[DFT-HSE06] C in Fd-3m, N on C's site next to N on C's site, charge +1, spin 1/2, about D3d symmetry, nucleus: C with 4 C at 1.53 to 1.54 Å, 2.37 Å from the atom with the most spin, mean of 6 alike: ¹³C hyperfine tensor eigenvalue with the smallest absolute value = 10.2 MHz, A(¹³C) principal value (second largest in magnitude) = 10.5 MHz, largest-magnitude principal value of the ¹³C hyperfine tensor = 17.0 MHz, part of the ¹³C hyperfine constant a_iso due to core-electron spin polarization = -1.72 MHz
[DFT-HSE06] 4H-silicon carbide, Ru substitutional on Si, 4H polytype, charge -1, spin 1/2, on the hexagonal site of Si, about Cs symmetry, nucleus: C with 4 Si at 1.88 to 1.90 Å, 4.77 Å from the atom with the most spin: ¹³C hyperfine tensor eigenvalue with the smallest absolute value = 12.9 MHz, A(¹³C) principal value (second largest in magnitude) = 12.9 MHz, largest-magnitude principal value of the ¹³C hyperfine tensor = 16.3 MHz, part of the ¹³C hyperfine constant a_iso due to core-electron spin polarization = -0.88 MHz